Computed values

Compound & Symmetry & Theory & Result \\
\hline
monoclinic Y$_2$S$_3$O$_{12}$ & C2/c, no. 15 & DFT-r2SCAN & ΔE(VB1–VB2) 0.00 eV \\
monoclinic strontium silver bromide (Sr$_3$Ag$_2$Br$_8$) & C2/m, no. 12 & r2SCAN+rVV10 & theoretical energy band gap 3.2 eV \\
monoclinic potassium silver mercury chloride (K$_2$Ag$_2$HgCl$_6$) & C2/m, no. 12 & r2SCAN+rVV10 shifted to the HSE06 gap & n at 589 nm along the indicatrix axis 48° from the crystallographic c axis 1.86; n$_b$(589 nm) 1.88; n (λ = 589 nm, E at 29° to a) 1.90 \\
Ag5Al & P2/m & DFT-r2SCAN & intensity reflection coefficient at 450 nm 68 %; intensity reflection coefficient at 550 nm 77 %; intensity reflection coefficient at 633 nm 84 %; intensity reflection coefficient at 650 nm 85 % \\
orthorhombic Ba-Au-In compound Ba$_4$Au$_3$In & Pmm2, no. 25 & DFT-r2SCAN & 400–700 nm absorption cross section per volume of a sphere in water in the small-particle limit 36 μm²/μm³; 700–1350 nm absorption cross section per volume of a sphere in water in the small-particle limit 8.9 μm²/μm³ \\
orthorhombic Sr-La-Ir compound Sr$_2$LaIr & Amm2, no. 38 & r2SCAN+rVV10 & number of electrons in occupied 5d states per La atom 2.4; occupied La 5d band centre relative to E$_F$ -2.09 eV; number of electrons in occupied 4f states per La atom 0.2; occupied La 4f band centre relative to E$_F$ -1.74 eV; number of electrons in occupied 5d states per Ir atom 8.3; occupied Ir 5d band centre relative to E$_F$ -2.13 eV \\
monoclinic Tb$_2$K$_3$SbTe$_6$ & C2/m, no. 12 & r2SCAN+rVV10 shifted to the HSE06 gap & static index of refraction (electronic only) 2.79; ε$_∞$ 7.77; 589 nm refractive index 3.31; zero-frequency electronic birefringence Δn(0) 0.283; double refraction for 589 nm light 0.590; energy at which direct absorption first reaches 1 per micrometre 2.56 eV \\
orthorhombic Au-Zn-Al compound Au$_3$Zn$_2$Al & Cmmm, no. 65 & DFT-r2SCAN & L* 88; redness (a*) -1; CIE b* 0.00; CIELAB chroma 1 \\
monoclinic VSI & P2$_1$/m, no. 11 & r2SCAN+rVV10 & number of electrons in occupied 3d states per V atom 3.7; occupied V 3d band centre relative to E$_F$ -1.91 eV; number of electrons in occupied 3p states per S atom 4.6; occupied S 3p band centre relative to E$_F$ -3.80 eV; number of electrons in occupied 5p states per I atom 5.3; occupied I 5p band centre relative to E$_F$ -2.31 eV \\
trigonal Sr-Sc-Pt-Zn compound SrScPt$_2$Zn$_2$ & P$\bar{3}$m1, no. 164 & DFT-r2SCAN & mean atomic volume 21 Å^3/atom \\
olivine CoLiPO$_4$ & - & r2SCAN+U & shortest P–O distance 1.52 Å; shortest Co–O distance 2.06 Å; shortest Li–O distance 2.07 Å \\
monoclinic IrGeAs & P2$_1$/c, no. 14 & DFT-r2SCAN & interband transition threshold 0.64 eV; fraction of incident sunlight absorbed by an opaque specimen 56 %; T$_{lum}$ (film thickness 10 nm) 28 %; spectral width of the indefinite-permittivity range 0.00 eV; avg. Im ε$_{inter}$ for λ from 800 to 2500 nm 6.8 \\